Crystal	Case	Method	Remark	Result
amorphous indium gallium zinc oxide with an atomic ratio of In:Ga:Zn = 1:1:2	O atom (bonded to 1 In, 1 Ga and 1 Zn; 2.85 Å from the defect) at an O vacancy holding one H (charge +1; as H on metal; the missing O was bonded to 1 In, 1 Ga and 1 Zn; nearest metals Ga at 1.6 Å, In at 2.1 Å, Zn at 2.4 Å, Zn at 3.2 Å and Zn at 3.3 Å)	r2SCAN meta-GGA	such values missed their lab check; a learned potential made the glass	quadrupole coupling C_Q of ¹⁷O 5.85 MHz; field-gradient asymmetry η 0.47
amorphous indium gallium zinc oxide with an atomic ratio of In:Ga:Zn = 2:1:3	O atom (bonded to 2 In and 1 Ga; 2.31 Å from the defect) at an O vacancy (charge +2; the missing O was bonded to 2 In, 1 Ga and 1 Zn; nearest metals In at 2.2 Å, Ga at 2.3 Å, In at 2.3 Å, Zn at 2.9 Å and Zn at 3.4 Å)	HSE06 on r2SCAN geometries	such values missed their lab check; a learned potential made the glass; includes a lasting rearrangement of the glass	quadrupole coupling C_Q of ¹⁷O 4.63 MHz
amorphous In-Ga-Zn oxide (In:Ga:Zn = 1:1:4)	O atom (bonded to 1 In and 2 Zn; to 2 In and 2 Zn without the defect; 3.30 Å from the defect) at an O vacancy holding one H (charge +1; as H on metal; the missing O was bonded to 1 In, 1 Ga and 1 Zn; nearest metals In at 1.8 Å, Zn at 2.5 Å, Ga at 2.6 Å, In at 3.2 Å and Zn at 3.4 Å)	HSE06 on r2SCAN geometries	such values missed their lab check; a learned potential made the glass	quadrupole coupling C_Q of ¹⁷O 4.71 MHz
amorphous indium gallium zinc oxide with an atomic ratio of In:Ga:Zn = 3:1:1	O atom (bonded to 2 In and 1 Ga; to 2 In and 2 Ga without the defect; 3.73 Å from the defect) at interstitial H (charge -1; as a hydroxyl; nearest metals Ga at 2.4 Å, Zn at 2.7 Å, Ga at 2.8 Å, Zn at 2.8 Å and Zn at 3.0 Å)	r2SCAN meta-GGA	such values missed their lab check; a learned potential made the glass; it may ionize in a larger cell; metals trap two of the electrons, and in HSE06 such forms are almost never as stable as charge +1; includes a lasting rearrangement of the glass	quadrupole coupling C_Q of ¹⁷O 3.43 MHz; field-gradient asymmetry η 0.43
amorphous In-Ga-Zn oxide (In:Ga:Zn = 2:1:1)	O atom (of a hydroxyl; neighbours Zn at 1.98 Å (which has 5 O), In at 2.06 Å (5 O); H at 0.985 Å; 0.98 Å from the defect) at interstitial H (charge +1; as a hydroxyl; nearest metals Zn at 2.5 Å, In at 2.5 Å, In at 2.6 Å, Ga at 2.7 Å and In at 3.1 Å)	LAK on r2SCAN geometries	such values missed their lab check; a learned potential made the glass; the sign means little, as η is near 1	quadrupole coupling C_Q of ¹⁷O 5.38 MHz; field-gradient asymmetry η 0.98
reduced-density amorphous InGaZnO₄ (ρ = 4.75 g cm⁻³)	O atom (bonded to 1 In, 1 Ga and 2 Zn at 1.88 to 2.42 Å), quenched structure 2, no defects	LAK on r2SCAN geometries	such values missed their lab check; a learned potential made the glass	quadrupole coupling C_Q of ¹⁷O 2.42 MHz
amorphous indium zinc oxide with an atomic In:Zn ratio of 1:2	O atom (bonded to 3 In and 1 Zn; 3.79 Å from the defect) at an O vacancy (charge 0; the missing O was bonded to 3 In and 1 Zn; nearest metals In at 1.2 Å, Zn at 2.1 Å, In at 2.3 Å, In at 3.1 Å and In at 3.2 Å)	LAK on r2SCAN geometries	such values missed their lab check; a learned potential made the glass; the structure isn't a minimum in HSE06	quadrupole coupling C_Q of ¹⁷O 4.58 MHz
amorphous indium gallium zinc oxide with an atomic ratio of In:Ga:Zn = 4:2:3	O atom (bonded to 2 In and 2 Zn; 3.15 Å from the defect) at interstitial H (charge -1; as H on metal; nearest metals Zn at 1.6 Å, In at 1.9 Å, In at 2.4 Å, In at 3.1 Å and In at 3.2 Å)	r2SCAN meta-GGA	such values missed their lab check; a learned potential made the glass; usually not the lowest form at this charge; includes a lasting rearrangement of the glass	quadrupole coupling C_Q of ¹⁷O 2.43 MHz; field-gradient asymmetry η 0.54
amorphous In-Ga oxide (In:Ga = 3:1)	O atom (bonded to 3 In and 1 Ga; 2.98 Å from the defect) at an O vacancy holding one H (charge +1; as H on metal; the missing O was bonded to 1 In and 2 Ga; nearest metals Ga at 1.7 Å, In at 2.2 Å, Ga at 2.4 Å, Ga at 2.7 Å and Ga at 3.5 Å)	HSE06 on r2SCAN geometries	such values missed their lab check; a learned potential made the glass	quadrupole coupling C_Q of ¹⁷O 3.43 MHz
amorphous indium zinc oxide with an atomic In:Zn ratio of 1:3	O atom (bonded to 2 In and 2 Zn; 3.28 Å from the defect) at an O vacancy holding one H (charge -1; as H on metal; the missing O was bonded to 1 In and 3 Zn; nearest metals In at 1.4 Å, Zn at 1.8 Å, Zn at 2.1 Å, Zn at 2.7 Å and Zn at 3.3 Å)	HSE06 on r2SCAN geometries	such values missed their lab check; a learned potential made the glass; it may ionize in a larger cell; metals trap two of the electrons, and in HSE06 such forms are almost never as stable as charge +1; the sign means little, as η is near 1	quadrupole coupling C_Q of ¹⁷O 2.56 MHz
amorphous indium gallium zinc oxide with an atomic ratio of In:Ga:Zn = 5:1:6	O atom (bonded to 4 In; 2.32 Å from the defect) at interstitial H (charge +1; as a hydroxyl; nearest metals Zn at 2.3 Å, Zn at 2.5 Å, In at 2.5 Å, In at 2.7 Å and In at 2.9 Å)	LAK on r2SCAN geometries	such values missed their lab check; a learned potential made the glass	quadrupole coupling C_Q of ¹⁷O 1.63 MHz
amorphous In-Ga oxide (In:Ga = 1:1)	O atom (bonded to 1 In and 2 Ga; 2.51 Å from the defect) at an O vacancy (charge 0; the missing O was bonded to 2 In and 1 Ga; nearest metals In at 1.6 Å, In at 1.8 Å, Ga at 2.2 Å, Ga at 3.6 Å and Ga at 3.7 Å)	HSE06 on r2SCAN geometries	such values missed their lab check; a learned potential made the glass	quadrupole coupling C_Q of ¹⁷O 5.24 MHz
amorphous indium gallium zinc oxide with an atomic ratio of In:Ga:Zn = 2:1:2	O atom (bonded to 1 In and 2 Zn; to 1 In and 3 Zn without the defect; 2.96 Å from the defect) at an O vacancy (charge +2; the missing O was bonded to 1 In and 3 Zn; nearest metals Zn at 1.8 Å, Zn at 2.7 Å, In at 3.1 Å, Zn at 3.5 Å and Ga at 3.6 Å)	r2SCAN meta-GGA	such values missed their lab check; a learned potential made the glass; includes a lasting rearrangement of the glass	quadrupole coupling C_Q of ¹⁷O 4.45 MHz; field-gradient asymmetry η 0.18
amorphous indium gallium oxide with an atomic In:Ga ratio of 1:2	O atom (bonded to 1 In and 2 Ga at 1.85 to 2.07 Å) (the higher in coupling of 2 such), quenched structure 1, no defects	r2SCAN with semicore states	such values missed their lab check; a learned potential made the glass	quadrupole coupling C_Q of ¹⁷O 6.53 MHz
amorphous indium gallium zinc oxide with an atomic ratio of In:Ga:Zn = 5:1:3	O atom (bonded to 3 In and 1 Zn; 2.77 Å from the defect) (the highest in coupling of 3 such) at interstitial H (charge -1; as H on metal; nearest metals In at 2.0 Å, In at 2.0 Å, Zn at 2.4 Å, Zn at 2.8 Å and In at 3.6 Å)	HSE06 on r2SCAN geometries	such values missed their lab check; a learned potential made the glass; usually not the lowest form at this charge	quadrupole coupling C_Q of ¹⁷O 2.69 MHz
amorphous indium gallium zinc oxide with an atomic ratio of In:Ga:Zn = 1:3:2	O atom (of a hydroxyl; neighbours Zn at 1.98 Å (which has 5 O), In at 2.15 Å (6 O); H at 0.982 Å; 0.98 Å from the defect) at interstitial H (charge -1; as a hydroxyl; nearest metals Zn at 2.4 Å, In at 2.7 Å, In at 2.8 Å, Ga at 2.8 Å and Ga at 3.0 Å)	r2SCAN meta-GGA	such values missed their lab check; a learned potential made the glass; it may ionize in a larger cell; metals trap two of the electrons, and in HSE06 such forms are almost never as stable as charge +1	quadrupole coupling C_Q of ¹⁷O 5.55 MHz; field-gradient asymmetry η 0.74
amorphous indium gallium zinc oxide with an atomic ratio of In:Ga:Zn = 4:1:1	O atom (bonded to 1 In, 1 Ga and 2 Zn at 1.96 to 2.23 Å), quenched structure 3, no defects	LAK on r2SCAN geometries	such values missed their lab check; a learned potential made the glass; the sign means little, as η is near 1	quadrupole coupling C_Q of ¹⁷O -1.86 MHz
amorphous gallium zinc oxide with an atomic Ga:Zn ratio of 1:2	O atom (bonded to 2 Ga and 1 Zn at 1.84 to 1.96 Å), quenched structure 1, no defects	r2SCAN with semicore states	such values missed their lab check; a learned potential made the glass	quadrupole coupling C_Q of ¹⁷O 4.78 MHz
amorphous indium gallium zinc oxide with an atomic ratio of In:Ga:Zn = 3:1:2	O atom (bonded to 2 In and 2 Zn; 3.12 Å from the defect) at interstitial H (charge +1; as a hydroxyl; nearest metals In at 2.6 Å, In at 2.7 Å, In at 2.8 Å, Ga at 2.8 Å and In at 2.9 Å)	r2SCAN meta-GGA	such values missed their lab check; a learned potential made the glass	quadrupole coupling C_Q of ¹⁷O 2.63 MHz; field-gradient asymmetry η 0.53
amorphous indium gallium zinc oxide with an atomic ratio of In:Ga:Zn = 2:2:1	O atom (bonded to 3 In and 1 Ga at 1.83 to 2.61 Å), quenched structure 4, no defects	r2SCAN with semicore states	such values missed their lab check; a learned potential made the glass; the sign means little, as η is near 1	quadrupole coupling C_Q of ¹⁷O -2.72 MHz
amorphous In-Zn oxide (In:Zn = 1:5)	O atom (bonded to 1 In and 3 Zn; 3.09 Å from the defect) at an O vacancy holding one H (charge +1; as H on metal; the missing O was bonded to 4 Zn; nearest metals Zn at 1.8 Å, Zn at 1.8 Å, Zn at 2.4 Å, Zn at 2.9 Å and Zn at 3.1 Å)	LAK on r2SCAN geometries	such values missed their lab check; a learned potential made the glass	quadrupole coupling C_Q of ¹⁷O -2.44 MHz
amorphous indium zinc oxide with an atomic In:Zn ratio of 5:1	O atom (bonded to 3 In and 1 Zn; to 4 In and 1 Zn without the defect; 3.32 Å from the defect) at an O vacancy (charge 0; the missing O was bonded to 4 In; nearest metals In at 1.8 Å, In at 2.0 Å, In at 2.8 Å, In at 2.8 Å and In at 3.7 Å)	r2SCAN meta-GGA	such values missed their lab check; a learned potential made the glass; the structure isn't a minimum in HSE06; it may ionize in a larger cell; includes a lasting rearrangement of the glass	quadrupole coupling C_Q of ¹⁷O -1.78 MHz; field-gradient asymmetry η 0.13
amorphous In-Ga oxide (In:Ga = 2:1)	O atom (bonded to 3 In and 1 Ga; 2.48 Å from the defect) at interstitial H (charge -1; as a hydroxyl; nearest metals In at 2.5 Å, Ga at 2.5 Å, In at 2.6 Å, In at 2.6 Å and In at 2.9 Å)	HSE06 on r2SCAN geometries	such values missed their lab check; a learned potential made the glass; it may ionize in a larger cell; metals trap two of the electrons, and in HSE06 such forms are almost never as stable as charge +1; includes a lasting rearrangement of the glass	quadrupole coupling C_Q of ¹⁷O 2.54 MHz
amorphous Ga2O3	O atom (bonded to 3 Ga; 3.39 Å from the defect) at an O vacancy holding one H (charge -1; as H on metal; the missing O was bonded to 4 Ga; nearest metals Ga at 1.2 Å, Ga at 1.5 Å, Ga at 3.2 Å, Ga at 3.4 Å and Ga at 3.4 Å)	r2SCAN meta-GGA	such values missed their lab check; a learned potential made the glass; metals trap two of the electrons, and in HSE06 such forms are almost never as stable as charge +1	quadrupole coupling C_Q of ¹⁷O 4.81 MHz; field-gradient asymmetry η 0.30